| Crystal | System | Method | Ge-Si distance at the transition state (a bond that the reaction forms) [Å] | H-Cl distance at the transition state (a bond that the reaction forms) [Å] | Ge-H distance at the transition state (a bond that the reaction breaks) [Å] | Si-Cl distance at the transition state (a bond that the reaction breaks) [Å] | Lower bound on the transition state's imaginary frequency [cm-1] |
|---|---|---|---|---|---|---|---|
| Cl-covered Si(111) | reaction GeH4(g) + Cl* → GeH3* + HCl(g) (exchange with a surface group; the two bonds swap partners) at a surface Si atom, 1.15 nm² cell | r²SCAN+rVV10 | 2.90 | 1.80 | 1.76 | 3.14 | 640 |